Computed values

crystal & space group & functional & enthalpy of formation [eV/atom] \\
\hline
CdAlSbTe & R3m & DFT-HSE06 & -0.41 \\
LiMnCl3 & C2/m & r2SCAN+U+rVV10 & -1.79 \\
RhNbO4 & I41md & DFT-HSE06 & -1.99 \\
BaCaBi & P4/nmm & r2SCAN+rVV10 & -0.98 \\
Zn2GeTe4 & I-42m & r2SCAN+rVV10 & -0.31 \\
Cu2SiSe3 & Cc & DFT-r2SCAN & -0.36 \\
RuAgSn4 & I4/mcm & r2SCAN+rVV10 & -0.08 \\
ilmenite silver metaantimonate & R-3 & DFT-r2SCAN & -1.13 \\
KAgCd & Imma & DFT-r2SCAN & -0.03 \\
Dy2Ni2Sn & P4/mbm & DFT-r2SCAN & -0.61 \\
Sc6GeTe5 & C2/m & r2SCAN+rVV10 & -1.31 \\
Cs2SiS3 & C2/m & r2SCAN+rVV10 & -1.35 \\